At the PET-MAD-S 1.6 (machine-learned potential) level, Sc2InGaAl2N6 (Amm2) (remark: doubtful: the cell and its end members may not have kept one structure) shows an energy of mixing from ScInAlN3 and ScGaAlN3 in the I4mm structure of 16.75 meV/atom.